Computed values

rev-vdW-DF2 predicts that the reaction W((CH3)3CN)2(N(CH3)2)2* → W((CH3)3CN)2(N(CH3)2)* + N(CH3)2* on Si-terminated tetragonal WSi2(112) has a W-N bond length in the transition state (breaking bond) of 2.96 Å, a modulus of the imaginary harmonic frequency of the transition structure on a rigid slab of 67 1/cm, a net adsorbate charge at the transition state from Bader analysis of -0.78 e and a zero-point energy contribution to the forward activation barrier of -0.05 eV.